rev-vdW-DF2 predicts that surface-bound atomic silicon on ruthenium (101̄0) (1.4 × 10¹⁴ Si atoms/cm², lowest-energy position) has a height of Si relative to the top atomic plane of the clean surface of 1.31 angstrom, a Si–Ru nearest-neighbour distance of 2.45 angstrom and a net charge on silicon (Bader partitioning) of 0.36 e.
r²SCAN on r²SCAN+rVV10 geometries gives a surface Al atom (bonded to 3 O and 2 F; 1.2 Å below the adsorbate-free surface's top heavy atom) beside reacted SiH2 (turned into FH2Si (with F from the slab, on Al)) on fluorinated alpha-Al₂O₃(0001) with 15.3 × 10¹⁴ bridging F atoms/cm² (adsorption density 0.73 nm⁻²) (remark: other products may be lower) a ground-state Bader charge of Al of 2.49 e and an atoms-in-molecules (AIM) charge on Al with the core vacancy present and its charge counted of 2.66 e.
r²SCAN+rVV10 predicts that a free-standing (001) film of 6 cation layers cut from polar orthorhombic (Pca21) ZrO2 (polar axis c, 1×2 cell, with 3 × (OH⁻ added on the positive face and H⁺ added on the negative face) per 53 Å² cell) (remark: not checked against measurements) has an effective CN in cation plane 1, counted from the surface toward which the polarization points of 5.8, an effective CN in cation plane 2, counted from the surface toward which the polarization points of 6.7, an effective CN in cation plane 3, counted from the surface toward which the polarization points of 6.7, an effective CN in cation plane 4, counted from the surface toward which the polarization points of 6.7, an effective CN in cation plane 5, counted from the surface toward which the polarization points of 6.6 and an effective CN in cation plane 6, counted from the surface toward which the polarization points of 5.8.
ωB97M-V/SMD//B3LYP-D4 gives the aqueous cleavage of the Si-Si bond of SiH(SiH3)2-SiH3 (a cluster model of silicon) by HF (3 further explicit waters, etchant at 1 mol/L, direct path with no adduct) (remark: this method missed its lab check) a Gibbs free energy barrier at 25 °C (largest rise from the reactants or any preceding minimum) of 119.2 kJ mol⁻¹, a log10 of the reaction rate per bond in 1/s from the Eyring equation at 25 °C with 1 M etchant of -8.1 and a base-10 logarithm of the second-order rate constant per bond in L/(mol·s) from the Eyring equation at 25 °C and infinite dilution of -8.1.
scalar-relativistic r²SCAN gives the isolated neutral Ca–Cs diatomic system (interaction energy as a fraction of the bare internuclear repulsion, lowest state identified) (remark: not checked against measurements) a screening function at r = 1.2 Å of 0.00716, a screening function at r = 1.3 Å of 0.00557, a screening function at r = 1.4 Å of 0.00436, a screening function at r = 1.5 Å of 0.00339, a screening function at r = 1.6 Å of 0.00265 and a screening function at r = 1.8 Å of 0.00163.
harmonic transition-state theory on rev-vdW-DF2 predicts that SiH₃N(CH₃)₂(ads) → SiH₂N(CH₃)₂(ads) + H(ads) on C54-TiSi₂(131) (Si/Ti termination, a < b < c) (remark: this method missed its lab check on barriers) has a 200 °C forward rate constant, log10(k/s⁻¹) of 13.0, a 300 °C forward rate constant, log10(k/s⁻¹) of 13.1, a 400 °C forward rate constant, log10(k/s⁻¹) of 13.1, a log₁₀(k_−1/s⁻¹), reverse step, per site with θ = 1 for each reacting adsorbate, T = 300 °C of 7.3 and a log10 of the reaction probability per gas-surface collision at 300 °C of 0.0.
r²SCAN+rVV10//rev-vdW-DF2 predicts that F loss from Ta(NH₃)F₃* to give Ta(NH₃)F₂* and F* on the N-terminated (101̄1) facet of epsilon-TaN (remark: the same calculation in rev-vdW-DF2 missed its lab check; the barrier may be too low, as DFT didn't follow the whole path) has an energy barrier for the surface reaction from the adsorbed initial state of 0.33 eV.
r²SCAN+rVV10 predicts that an unsupported 5-cation-layer (111) slab cleaved from ferroelectric o-HfO₂ (Pca21) (spontaneous polarization along c, (1×2) supercell, 1 O²⁻/90 Å² shifted from the − face to the + face) (remark: not checked against measurements; the k-mesh can miss a band edge) has an EA (bulk band edge, positive polar face) of 2.47 eV and an electron affinity from the bulk CBM at the negative polar surface of 2.22 eV.
PBEsol + Boltzmann transport with a constant relaxation time predicts that SrNi₂P₂ (space group I4/mmm, no. 139) (relaxed using the r2SCAN functional) (remark: the same calculation in r2SCAN missed its lab check on Hall coefficients for a constant mean free path; a component's sign depends on the scattering that is assumed; so anisotropic that a polycrystal's value can lie far from the mean) has an ordinary Hall coefficient R0 at 295 K in a weak field parallel to a (negative for electron-like carriers) of 0.299 ×10⁻¹⁰ m³/C, a low-field ordinary Hall coefficient RH at 295 K for B ∥ c of -0.258 ×10⁻¹⁰ m³/C and an ordinary Hall effect (OHE) coefficient averaged over orientations at 295 K (weak field, negative for electrons) of 0.113 ×10⁻¹⁰ m³/C.
rev-vdW-DF2 gives CH₃F adsorbed on Si-terminated IrSi(011) (axes b < a < c) (remark: this method missed its lab check) an Ead (negative = bound) of -0.34 eV and a formation energy relative to CH₄(g), HF(g) and H₂(g) of 0.77 eV.
rev-vdW-DF2 gives OH adsorbed on the Ir(111) surface with 1.9 preadsorbed EtCp ligands per nm² (surface cell area 1.61 nm²) a Bader charge on the adsorbate (net) of -0.47 e, a change in work function due to adsorption of 0.05 eV and a largest harmonic frequency of the adsorbed species of 3617 cm-1.
HSE06 on r²SCAN geometries predicts that an O atom (bonded to 1 In and 3 Ga; to 1 In and 2 Ga without the defect; 2.38 Å from the defect) at an O vacancy holding one H (charge -1; as H on metal; the missing O was bonded to 4 Ga; nearest metals Ga at 1.7 Å, Ga at 2.0 Å, Ga at 2.2 Å, Ga at 2.2 Å and Ga at 3.3 Å) in amorphous In-Ga oxide (In:Ga = 1:2) (remark: such values missed their lab check; a learned potential made the glass; it may ionize in a larger cell; metals trap two of the electrons, and in HSE06 such forms are almost never as stable as charge +1) has an electric quadrupole coupling constant C_Q of the O-17 nucleus of -3.09 MHz.